Simulation summary

Calculations on P on Te's site next to a vacancy of Cd in zinc-blende CdTe [F-43m] (charge -2, C3v symmetry) with HSE06 at r2SCAN's lattice yield a mean distance from P to 3 Cd neighbours (for the defect's P, 64-site cell, one k-point) of 2.532 Å.